When SiGe (space group P-3m1) is calculated with PBE0@PBE, the computed lowest direct bandgap is 1.339 eV.

We ran MS2 on AlGaInP3 (space group Imm2, orthorhombic) (remark: doubtful) and found that its CBM effective mass is 0.37 m0.